Calculated properties

Within DD-RSH-CAM with spin-orbit coupling, NaGaO2 (R-3m) is found to have a calculated band gap of 6.91 eV.
Within hybrid DFT (HSE06), Li7BiSe2 (P63/mmc) is found to have a calculated band gap of 1.56 eV.
Within DFT (r2SCAN), Y2Zn4HfO4S5 (P-4m2) is found to have a calculated band gap of 3.10 eV.
Within hybrid DFT (HSE06), Cs3Rb2C6 (C2221) is found to have a calculated band gap of 0.00 eV.
Within r²SCAN+rVV10, W8SnBi (I4mm) is found to have a calculated band gap of 0.00 eV.
Within hybrid DFT (HSE06), Bi2WO6 (C2) is found to have a calculated band gap of 3.76 eV.
olivine-type LiScSiO4 was studied in DFT (r2SCAN), where its calculated band gap equals 5.29 eV.
Y4Cu33 (P-3m1) was studied in DFT (r2SCAN), where its calculated band gap equals 0.00 eV.
Th3Bi (P4/nmm) was studied in DFT (r2SCAN), where its calculated band gap equals 0.00 eV.
Within DFT (r2SCAN), HfZr3C3 (Pm-3m) is found to have a calculated band gap of 0.00 eV.
Within hybrid DFT (HSE06), EuCd7Zn8Te8Se8 (R3m) is found to have a calculated band gap of 1.30 eV.
Within r²SCAN+rVV10, Ba3AuO4 (Cmmm) is found to have a calculated band gap of 0.84 eV.
KY2PTe2 (P-3m1) was studied in hybrid DFT (HSE06), where its calculated band gap equals 0.75 eV.
YAgO2 (P63/mmc) was studied in hybrid DFT (HSE06), where its calculated band gap equals 3.85 eV.
Within hybrid DFT (HSE06), SrCa3Lu8O16 (Pm) is found to have a calculated band gap of 5.34 eV.
Ir2(SeO3)3 (P63/m) was studied in DFT (r2SCAN), where its calculated band gap equals 1.79 eV.